We ran DFT-r2SCAN on the point defect Ni<sub>Co</sub> in HfCoSi (space group P4/nmm, #129) (1 out of 8) and found that its lattice parameter a is 3.701 Å, its c lattice constant is 6.337 Å, its average nearest-neighbor distance at the 4-coordinate dopant site is 2.331 Å and its volume change per atom is 0.013 %.